First-principles data

TaWS3Se (No. 6) by rVV10 → lowest zone-center optical phonon frequency (negative if imaginary) 105.3 cm⁻¹
ordered SrS0.25Se0.75 (No. 13) by PET-OMat-S (machine-learned potential) → lowest zone-center optical phonon frequency (negative if imaginary) 69.52 cm⁻¹
Ti4Ru5Ga (P4/mmm) by PET-OMat-S (machine-learned potential) → lowest zone-center optical phonon frequency (negative if imaginary) 66.38 cm⁻¹
Sc2CoSi2 (No. 127) by MACE-MPA-0 (machine-learned potential) → lowest zone-center optical phonon frequency (negative if imaginary) 19.32 cm⁻¹
Ca2AlF8 (No. 12) by PBEsol → lowest zone-center optical phonon frequency (negative if imaginary) 99.90 cm⁻¹
Ba3Ag7In2 (No. 166) by PBEsol → lowest zone-center optical phonon frequency (negative if imaginary) 41.32 cm⁻¹
ScZr3Cu4 (P4/mmm) by PBEsol → lowest zone-center optical phonon frequency (negative if imaginary) 62.03 cm⁻¹
MgCdSSe (P4/mmm) by PBEsol → lowest zone-center optical phonon frequency (negative if imaginary) 62.22 cm⁻¹
Fe4CoGa2 (R-3m) by r2SCAN (remark: doubtful) → lowest zone-center optical phonon frequency (negative if imaginary) 134.6 cm⁻¹
RhAuIn4 (No. 123) by PBEsol → lowest zone-center optical phonon frequency (negative if imaginary) 72.20 cm⁻¹
TaMn2Co3 (No. 65) by PBEsol → lowest zone-center optical phonon frequency (negative if imaginary) 113.2 cm⁻¹
Sr2ZnNAs (No. 11) by PET-MAD-S 1.6 (machine-learned potential) → lowest zone-center optical phonon frequency (negative if imaginary) 67.65 cm⁻¹
Sc4AsSe4 (I4/m) by PBEsol → lowest zone-center optical phonon frequency (negative if imaginary) 87.04 cm⁻¹
Cd3Zn2S3Te2 (No. 119) by PET-OMat-S+D3(BJ) (machine-learned potential) → lowest zone-center optical phonon frequency (negative if imaginary) 31.28 cm⁻¹
Mg5Rh4Pt (No. 123) by PBEsol → lowest zone-center optical phonon frequency (negative if imaginary) 63.14 cm⁻¹
Ag3In2Sn2 (No. 12) by PET-MAD-S 1.6 (machine-learned potential) → lowest zone-center optical phonon frequency (negative if imaginary) 43.06 cm⁻¹
yttrium orthoniobate (YNbO4) (No. 13) by MACE-MPA-0 (machine-learned potential) → lowest zone-center optical phonon frequency (negative if imaginary) 128.4 cm⁻¹
IrRhNi2Al4 (No. 166) by MACE-MPA-0 (machine-learned potential) → lowest zone-center optical phonon frequency (negative if imaginary) 85.43 cm⁻¹
MnFe3CoNi (No. 99) by MEAM (force field) → lowest zone-center optical phonon frequency (negative if imaginary) 81.80 cm⁻¹
Ti2TaIr (No. 123) by PET-OMAD-S (machine-learned potential) → lowest zone-center optical phonon frequency (negative if imaginary) 116.6 cm⁻¹
MgCoAs (Pnma) by PBEsol → lowest zone-center optical phonon frequency (negative if imaginary) 97.44 cm⁻¹
AuInSb (No. 216) by PET-OMat-S (machine-learned potential) → lowest zone-center optical phonon frequency (negative if imaginary) 66.23 cm⁻¹
IrZn8 (No. 139) by PET-MAD-S 1.6 (machine-learned potential) → lowest zone-center optical phonon frequency (negative if imaginary) 77.00 cm⁻¹
Ba2PtCuZn6 (No. 166) by PBEsol → lowest zone-center optical phonon frequency (negative if imaginary) 44.56 cm⁻¹